Calculated properties

According to rev-vdW-DF2//r2SCAN+rVV10, initially bare Ag(111), after adsorbing 13.9 Cl per nm² (0.86 nm² cell) (remark: a rebuilt layer, which a real surface needn't reach; r2SCAN+rVV10 missed its lab check on level shifts) has a work function (WF) of 6.00 eV and a work function shift with respect to the unmodified surface of 1.26 eV. At the r²SCAN level, an unsupported (110) film with a thickness of 0.94 nm, made of metallic rhodium [Fm-3m, no. 225] (number of atomic layers N = 7) (remark: this method missed its lab check on elements' work functions; magnetic here, unlike the bulk, perhaps spuriously) shows a WF of 4.67 eV. According to RPBE//r2SCAN+rVV10, initially bare Al(111), after adsorbing 7.3 O per nm² (0.83 nm² cell) (remark: r2SCAN+rVV10 missed its lab check on level shifts) has a work function (WF) of 4.09 eV and a work function shift with respect to the unmodified surface of 0.07 eV. At the rev-vdW-DF2 level, an adlayer of iPr-dad on Ni/Si-terminated NiSi(111) (1.54 nm² cell, iPr-dad: 1,4-diisopropyl-1,4-diazabutadiene) (remark: the surface itself rearranges; a forced packing, past saturation) shows a WF at 3.2 per nm² of 3.35 eV and a mean net charge per adsorbate from Bader analysis, coverage 3.2 per nm² of -1.21 e.